Computed values

Formula	System	Functional	Remark	Result
β-Si3N4 (10-10), starting from the bare surface, with 3 O in place of 2 N at 0.8 per nm²	recoil ejection of O from the surface, outermost surface O, 2-fold coordinated to Si, kicked straight out along the normal, lateral cell area 1.32 nm², 0 K	RPBE on r2SCAN geometries	not checked against measurements	frozen-atom removal energy (to take neutral O far away with every atom frozen) 7.92 eV
H-passivated Si0.5Ge0.5(100)-2×1 (one H on every dimer atom) after an uptake of 0.8 HCl/nm²	recoil ejection of H from the surface, H coordinated to 1 Ge of the surface, topmost atom 0.41 Å higher, H kicked straight out along the normal, lateral cell area 1.22 nm², 0 K	HSE06 on r2SCAN geometries	not checked against measurements	frozen-atom removal energy (to take neutral H far away with every atom frozen) 3.16 eV
initially bare amorphous InGaZnO4, then with 6.0 HCl per nm² added	recoil ejection of ZnCl from the surface, outward normal kick, whole ZnCl moiety, anchored by 1 Zn-O and 2 Zn-Cl bonds, Zn 1.76 Å below the highest atom, 1.16 nm² cell, 0 K	RPBE on r2SCAN geometries	not checked against measurements; a learned potential made the glass	frozen-atom removal energy (to take neutral ZnCl far away with every atom frozen) 4.70 eV
initially clean TiN(100) with 2.8 H atoms added per nm²	recoil ejection of TiH from the surface, outward momentum normal to the surface imparted to the entire TiH moiety, attached via 5 Ti–N bonds with its Ti lying 1.74 Å beneath the topmost atom, 0.71 nm² simulation cell, 0 K	PBEsol on r2SCAN geometries	not checked against measurements	frozen-atom removal energy (to take neutral TiH far away with every atom frozen) 9.66 eV
initially bare amorphous HfO2, then modified (added HF: 0.8 per nm²)	recoil ejection of F from the surface, kick along the outward normal to the F atom, which has 1 F-Hf bond to the surface and lies 0.21 Å below the highest atom, 1.19 nm² cell at 0 K	PBEsol on r2SCAN geometries	not checked against measurements; a learned potential made the glass	frozen-atom removal energy (to take neutral F far away with every atom frozen) 7.52 eV
initially bare diamond(100), with symmetric dimers (2×1), then modified (added F: 4.0 per nm²)	recoil ejection of F from the surface, kick along the outward normal to the F atom, which has 1 F-C bond to the surface and is outermost, 1.01 nm² cell at 0 K	PBEsol on r2SCAN geometries	the same calculation in r2SCAN missed its lab check on differences between elements' cohesive energies	frozen-atom removal energy (to take neutral F far away with every atom frozen) 5.70 eV
H-modified Mo(110) (3.6 H nm⁻² added to the bare surface)	recoil ejection of H from the surface, outermost surface H, 3-fold coordinated to Mo, kicked straight out along the normal, lateral cell area 0.84 nm², 0 K	DFT-r2SCAN	this method missed its lab check on differences between elements' cohesive energies	frozen-atom removal energy (to take neutral H far away with every atom frozen) 3.20 eV
H-covered Si(111) (one H on each first-layer Si) after incorporating 3.5 HCl units per nm² of surface	recoil ejection of SiH3 from the surface, T = 0 K, supercell area 1.15 nm², outward normal recoil of the whole SiH3 species, with its Si atom 0.89 Å deeper than the topmost atom and 1 Si–Si bond to the surface	PBEsol on r2SCAN geometries	the same calculation in r2SCAN missed its lab check on differences between elements' cohesive energies	frozen-atom removal energy (to take neutral SiH3 far away with every atom frozen) 3.19 eV
Br-modified Al(111) (4.8 Br nm⁻² added to the bare surface)	recoil ejection of Br from the surface, outermost Br coordinated to 1 Al of the surface, kicked straight out along the normal, lateral cell area 0.83 nm², 0 K	DFT-r2SCAN	this method missed its lab check on differences between elements' cohesive energies	frozen-atom removal energy (to take neutral Br far away with every atom frozen) 4.00 eV
rearranged amorphous Al2O3 with OH, then modified by replacing OH with F (5.4 per nm²)	recoil ejection of AlF from the surface, collective kick of the AlF unit (shared ligands in) along the surface normal, outward, 3 Al–O and 1 F–Al bonds to the surface, Al at −2.24 Å relative to the highest atom, 1.11 nm² cell, 0 K	PBEsol on r2SCAN geometries	not checked against measurements; a learned potential made the glass	frozen-atom removal energy (to take neutral AlF far away with every atom frozen) 11.16 eV
monoclinic-phase ZrO2(-111) without adsorbates	recoil ejection of Zr from the surface, Zr atom 0.90 Å below the topmost atom, with 6 Zr-O bonds to the surface, recoil along the outward surface normal, 1.33 nm² cell, 0 K	DFT-r2SCAN	not checked against measurements; the free atom's calculated spin isn't the real one's	frozen-atom removal energy (to take neutral Zr far away with every atom frozen) 23.54 eV
bare p(2×2) buckled-dimer (100) surface of germanium modified by adding 0.8 HF per square nanometer	recoil ejection of F from the surface, outermost F coordinated to 1 Ge of the surface, kicked straight out along the normal, lateral cell area 1.28 nm², 0 K	DFT-r2SCAN	this method missed its lab check on differences between elements' cohesive energies	frozen-atom removal energy (to take neutral F far away with every atom frozen) 4.87 eV